formula, space group, method, DOS at EF with SOC [per eV per atom]
Li3Pu2HfSe6, "C2/m, No. 12", r²SCAN, 0.54
YbFeGe, "C2/m, No. 12", r²SCAN, 2.08
Ba2Au3Sn4As, "P-4m2, No. 115", r²SCAN, 0.35
BaLaCu2Sb2, "P-3m1, No. 164", r2SCAN+rVV10, 0.50
La3Sb2S, "Immm, No. 71", r2SCAN+rVV10, 0.34
La14MgBi, "P4/mmm, No. 123", r²SCAN, 0.97
RbLiTlSe2, C2/m, r2SCAN+rVV10, 0.10
La2Pt3AlGe4, "P-4m2, No. 115", r²SCAN, 0.33